Computed values

Crystal  Space group  Case  Functional  Remark  Result
CF2O* → CFO* + F* on Ir(211)  -  -  rev-vdW-DF2  this method missed its lab check  activation energy from the adsorbed reactant 0.31 eV; energy of the activated complex relative to the reactant in the gas phase -0.78 eV
alpha-quartz SiO2  P3221  N on O's site, in its lowest form at each charge  HSE06  not checked against measurements  relaxation volume in charge state 0 2.6 Å3
dissociative ionization of gas-phase O2CH by electron impact to give HCO⁺ + O + 2e⁻  -  parent molecule: the neutral radical of the formato ligand  ωB97M-V//ωB97X-D3(BJ)  not checked against measurements  reaction threshold energy from thermochemistry at 0 K 12.47 eV
a-InGaZnO (In:Ga:Zn = 1:1:2)  -  O atom (of a hydroxyl; neighbours Ga at 1.90 Å (which has 4 O), Zn at 2.07 Å (5 O); H at 0.978 Å; 0.98 Å from the defect) at interstitial H (charge +1; as a hydroxyl; nearest metals Ga at 2.4 Å, Zn at 2.6 Å, Zn at 2.8 Å, Ga at 2.8 Å and In at 3.0 Å)  r²SCAN  not checked against measurements; a learned potential made the glass; without the cell's charged background, about 0.2 eV higher per unit of positive charge; with the core hole its sign may differ  initial-state oxygen 1s core-electron binding energy minus its mean value in the film without defects 1.19 eV; O 1s binding energy shift in the initial-state approximation, relative to the same atom without the defect 1.63 eV
amorphous Hf2Si2O5N2  -  reaction Si-N + NH3 → Si-NH2 + H-N of one molecule with one Si-N bond, at one 1.78 Å bond picked for a low transition state and for a low product, with the attacked Si bonded to 3 O and 1 N, and the leaving N to 3 Si at angles of 116° and 120° to the bond  rev-vdW-DF2 on r2SCAN+rVV10 geometries  not checked against measurements; a learned potential made the glass; the search is unsure in glasses with a metal  initial-state energy (molecule next to the bond) referenced to the free gas and the bare glass 0.00 eV
isolated neutral S–Mo atom pair  -  unrestricted formalism, lowest electronic state obtained  scalar-relativistic ωB97M-V  unlike r2SCAN's  net number of unpaired electrons at 1.4 Å 2; net number of unpaired electrons at 1.5 Å 2; net number of unpaired electrons at 1.6 Å 2; net number of unpaired electrons at 1.8 Å 2
NaCl-type MgO with 4 Be substituted for Mg per 16 formula units  -  -1% biaxially strained (111) film, modeled by one quasi-random P1 supercell  r2SCAN+rVV10  not checked against measurements; for one orientation of the dopants  Mg effective coordination number 5.8; maximum displacement d_max of Mg from its ideal site 0.23 angstrom; maximum displacement d_max of O from its ideal site 0.30 angstrom
Au1 Ni2 Sn4  R-3m  r2SCAN-optimized geometry  LAK + Boltzmann transport with a constant relaxation time  the same calculation in r2SCAN missed its lab check on Hall coefficients for a constant mean free path; the mean Hall coefficient's sign depends on the scattering that is assumed; so anisotropic that a polycrystal's value can lie far from the mean  ordinary Hall effect (OHE) coefficient in a weak a-axis magnetic field at 295 K (negative for electrons) 1.84 ×10⁻¹⁰ m³/C; low-field ordinary Hall coeff. (295 K, B ∥ c, n-type negative) 1.73 ×10⁻¹⁰ m³/C; directional mean of the ordinary Hall coefficient for ωcτ ≪ 1 at 295 K (RH < 0 for electrons) 1.80 ×10⁻¹⁰ m³/C
the reaction NH* → H* + N* on Al/Ni-terminated NiAl(110) precovered with 10.7 O per nm²  -  0.94 nm² cell  rev-vdW-DF2  this method missed its lab check on clean surfaces' barriers; the surface itself rearranges; the layer rearranges into a higher form than its reference, and a lower one may exist  activation energy from the adsorbed reactant 1.23 eV
aqueous Si-F bond hydrolysis in the halogen-etched Si model cluster Si(SiH3)3-F  -  extra explicit H2O: 3, medium: pure water, mechanism: associative  r2SCAN-D4/SMD//B3LYP-D4  this method missed its lab check; in ωB97M-V/SMD it lies below a neighboring minimum, so is no barrier from that side  ΔG(separated reactants → TS1) for Si-O formation with 2 H transfers at 25 °C 62.0 kJ mol⁻¹
bare α-Al2O3(0001)  -  etch step *OH + *OH → *O + H2O(g) (H2O forming from OH and a neighbouring OH; once the site has reacted with 2 HBr), 1.37 nm² cell  HSE06-D3(BJ)//r2SCAN+rVV10  not checked against measurements; the initial surface may have a lower form; the product is barely a minimum  reverse barrier height measured from the adsorbed product state 0.04 eV
isolated neutral C–As atom pair  -  lowest-lying state found, measured from the free-atom dissociation limit  scalar-relativistic MP2  not checked against measurements  E_int at R = 0.4 Å 814.1 eV; E_int at R = 0.45 Å 577.8 eV; E_int at R = 0.5 Å 418.5 eV; E_int at R = 0.6 Å 233.5 eV; E_int at R = 0.7 Å 139.4 eV; E_int at R = 0.8 Å 85.96 eV
a-InGaZnO (In:Ga:Zn = 4:1:1)  -  In atom (bonded to 5 O at 1.99 to 2.40 Å), quenched structure 2, no defects  r²SCAN  such values missed their lab check, which had only other elements; a learned potential made the glass  ¹¹⁵In quadrupolar coupling constant C_Q 369 MHz; EFG asymmetry parameter η 0.30
dissociative electron attachment to gas-phase FeO(OH) producing FeO⁻ and OH  -  -  PBE0-D3(BJ)//ωB97X-D3(BJ)  not checked against measurements; a ground state's spin is unsure  reaction threshold energy from thermochemistry at 0 K 2.37 eV
the reaction BBB* → B2* + B* on Ni/Si-terminated NiSi(111)  -  -  r2SCAN+rVV10//rev-vdW-DF2  not checked against measurements; the surface itself rearranges  ΔE_rxn (species adsorbed separately) -0.29 eV
gaseous SiH(NsBu2)  -  name: (di-sec-butylamido)hydridosilicon  binary-encounter-Bethe (BEB) theory on Hartree-Fock orbitals with an ωB97M-V threshold  not checked against measurements  total electron-impact ionization cross section at 10 eV 0.639 Å²; total electron-impact ionization cross section at 12 eV 1.50 Å²; total electron-impact ionization cross section at 15 eV 3.71 Å²; total electron-impact ionization cross section at 20 eV 9.47 Å²; total electron-impact ionization cross section at 30 eV 18.1 Å²; total electron-impact ionization cross section at 50 eV 25.1 Å²
bixbyite indium oxide  Ia-3  interstitial Ru atom (Ru_i)  r2SCAN with HSE06 band edges  a lower state may be missing; an unsure finite-size correction; such peaks were too low in GaN  PL band maximum ħω_max for radiative capture of a VBM hole in charge state +2 0.88 eV
an isolated pair of neutral Na and P atoms  -  lowest electronic state found, spin-unrestricted  scalar-relativistic r2SCAN  -  net number of unpaired electrons at 0.5 Å 2; net number of unpaired electrons at 0.6 Å 0.00; net number of unpaired electrons at 0.7 Å 0.00; net number of unpaired electrons at 0.8 Å 0.00; net number of unpaired electrons at 0.9 Å 0.00; net number of unpaired electrons at 1 Å 0.00
S substituting for Co at the coincidence interface of Si-terminated CoSi2(111) with Si-terminated 3C-SiC(111)  -  substitutional solute on the Co sublattice at 1.9 Å from the interfacial plane, 1.10 nm² per solute, 9:13 supercell matching, rotation 13.9°, in-plane strain in SiC of 1.5% and 1.5%  r²SCAN  not checked against measurements; an idealized interface, with no sites tried inside the SiC  bulk-to-segregation-site energy difference for the solute, substitutional in bulk CoSi2 as reference (negative = exothermic segregation) -0.52 eV
Co_5 on monolayer h-BN  -  minimum-energy configuration found, non-reacted with the surface  rev-vdW-DF2  the same calculation in r2SCAN+rVV10 missed its lab check; a cluster changed between flat and heaped in this method; the flat form may be barely stable, or a saddle; the flat form isn't level  cluster binding energy per atom vs. separated adatoms on the surface (positive = bound) 2.12 eV; E_detach (one atom to an isolated adatom) 2.91 eV; E/atom above the bulk metal 2.48 eV; mean adsorption energy per atom relative to free atoms (positive = exothermic) 2.69 eV; energy cost of dividing into two surface-bound clusters with 3 and 2 atoms 3.41 eV
AlCl3/Ge(100)-(2×1)-H (one H bonded to each dimer atom)  -  molecularly adsorbed at 0.78 per nm²  r2SCAN+rVV10  -  surface preparation energy (distortion to the adsorption geometry) 0.14 eV; E(adsorbate in adsorbed geometry) − E(relaxed free adsorbate) 0.26 eV; interaction energy (E_int) of the distorted fragments, adsorbate and surface -1.27 eV; nonlocal correlation contribution to the adsorption energy (dispersion) -0.32 eV; ΔZPE_ads 0.02 eV; maximum adsorbate vibrational wavenumber (harmonic approximation) 581 cm⁻¹
InGaZnO4 (amorphous, quench rate = 3 K/ps)  -  Zn atom (with a share of the trapped electrons; neighbours O at 2.01, 2.07 and 2.07 Å; nearest metal Ga at 2.40 Å; 1.41 Å from the defect) at an O vacancy holding one H (charge -1; as H on metal; the missing O was bonded to 2 In and 1 Zn; nearest metals Zn at 1.4 Å, Ga at 1.5 Å, In at 2.4 Å, Zn at 2.9 Å and Zn at 3.5 Å)  HSE06 on r2SCAN geometries  such values missed their lab check; a learned potential made the glass; metals trap two of the electrons, and in HSE06 such forms are almost never as stable as charge +1  C_Q(⁶⁷Zn) -26.3 MHz; EFG asymmetry parameter η 0.48
aqueous cleavage of the Si-N bond of SiCl(OH)2-NHSiH3 (a cluster model of nitride with leftover Cl) by HF  -  3 added explicit waters, c(etchant) = 1 mol/L, along the associative path  LC-ωPBE-D3(BJ)/SMD//B3LYP-D4  this method missed its lab check; in ωB97M-V/SMD it lies below a neighboring minimum, so is no barrier from that side  ΔG(separated reactants → TS2) at 25 °C (H transfer) 11.0 kJ mol⁻¹
gas-phase dissociative ionization e⁻ + ScCl2(OEt) → ScCl(OEt) + Cl⁺ + 2 e⁻  -  -  ωB97M-V//ωB97X-D3(BJ)  not checked against measurements  reaction threshold energy from thermochemistry at 0 K 18.22 eV
dissociative (e,2e) reaction of gas-phase GeFBr2 leading to neutral GeBr2 and the F⁺ ion  -  -  ωB97M-V//ωB97X-D3(BJ)  not checked against measurements  reaction threshold energy from thermochemistry at 0 K 20.66 eV
TiN(111) covered by 2/3 ML O + 1/3 ML OH, both on the N sites that continue the bulk lattice  -  surface O atom (bonded to 3 Ti, and to Al of the adsorbate; level with the adsorbate-free surface's top heavy atom) beside reacted AlMe2(OiPr) (turned into C5H14AlO (with H from the slab, on O)), adsorbate coverage of 1.08 per nm²  PBEsol ΔSCF on r2SCAN+rVV10 geometries  its lab check passed, but had no case like this; an idealized termination; other products may be lower  O 1s XPS peak position on a Fermi-referenced binding-energy scale calibrated with one measured line 531.24 eV
orthorhombic antipolar Hf0.5Zr0.5O2 (space group No. 61, Pbca) containing gadolinium on 6.25% and tantalum on 6.25% of its cation sites  -  cell and ions relaxed to zero stress, single Hf14Zr14Gd2Ta2O64 SQS cell  HSE06 on r2SCAN+rVV10 geometries  not checked against measurements  total energy relative to the ferroelectric orthorhombic phase (Pca21) -10.4 meV per formula unit
isolated neutral Sc–Tc atom pair  -  unrestricted formalism, lowest electronic state obtained  scalar-relativistic CCSD(T)  unlike r2SCAN's  net number of unpaired electrons at 0.4 Å 2; net number of unpaired electrons at 1.6 Å 0.00
adsorbed Ru monomer on ML 1T-HfS2  -  -  transition-state theory on r2SCAN+rVV10  this method missed its lab check on barriers; a lower route may have been missed  rate constant k_hop(25 °C) per path, easiest direction 2.7e-10 s⁻¹; rate constant k_hop(100 °C) per path, easiest direction 7.8e-06 s⁻¹; rate constant k_hop(250 °C) per path, easiest direction 0.95 s⁻¹; rate constant k_hop(400 °C) per path, easiest direction 630 s⁻¹
ligand-exchange pathway from Al(CH3)2Cl + AlI3 to Al(CH3)2I + AlClI2 in the gas phase  -  -  collision-limit rate theory on ωB97M-V//ωB97X-D3(BJ)  not checked against measurements; no saddle was found, and the real rate may be far lower  log10 k∞ at 100 °C (upper limit, k∞ in cm³ molecule⁻¹ s⁻¹) -9.8; log10 k∞ at 200 °C (upper limit, k∞ in cm³ molecule⁻¹ s⁻¹) -9.7; log10 k∞ at 300 °C (upper limit, k∞ in cm³ molecule⁻¹ s⁻¹) -9.7; log10 k∞ at 400 °C (upper limit, k∞ in cm³ molecule⁻¹ s⁻¹) -9.6
gas-phase dissociative ionization e⁻ + ZrF4(py) → ZrF3(py) + F⁺ + 2 e⁻  -  py: pyridine  PBE0-D3(BJ)//ωB97X-D3(BJ)  not checked against measurements  reaction threshold energy from thermochemistry at 0 K 23.69 eV
InGaZnO4 (R3m) with Ge on 25% of the Zn sites (3.1×10²¹ cm⁻³)  -  crystal with Ga and Zn in separate layers, periodic array of neutral dopants, at the undoped r2SCAN lattice, no spin-orbit coupling  r²SCAN  the same calculation in HSE06 missed its lab check  BM shift (undoped host, RBA, same electron density n) 2.686 eV; optical mass for the same number of electrons added to the frozen bands of the undoped host 0.797 m0; unscreened plasma energy of the undoped host in the rigid-band approximation at the same electron concentration 3.26 eV